DFT results

Q: What does LAK ΔSCF on r²SCAN geometries give for a Zn atom (neighbours O at 1.88, 1.88 and 2.00 Å; nearest metal Ga at 3.11 Å; 2.64 Å from the defect) at interstitial H (charge +1; as a hydroxyl; nearest metals Zn at 2.6 Å, In at 2.6 Å, In at 2.7 Å, Ga at 3.4 Å and Ga at 3.4 Å) in melt-quenched amorphous InGaZnO4 (quench rate 270 K/ps) (remark: not checked against measurements; a learned potential made the glass; without the cell's charged background, about 0.2 eV higher per unit of positive charge)?
A: The Zn 2p core-level shift (CLS) from the mean Zn binding energy in the pristine film is 0.53 eV.

Task: estimate the LAK ΔSCF on r²SCAN geometries result for a Zn atom (neighbours O at 1.97, 1.98 and 2.02 Å; H at 1.63 Å; nearest metal Zn at 2.63 Å; 1.63 Å from the defect) at an O vacancy holding two H (charge 0; as two H on metals; the missing O was bonded to 1 In and 3 Zn; nearest metals Zn at 1.9 Å, Zn at 2.1 Å, Zn at 2.3 Å, In at 2.6 Å and Zn at 3.1 Å) in amorphous In-Ga-Zn-O (In:Ga:Zn = 1:1:4) (remark: not checked against measurements; a learned potential made the glass).
Answer: Zn 2p core-level shift (CLS) from the mean Zn binding energy in the pristine film 0.31 eV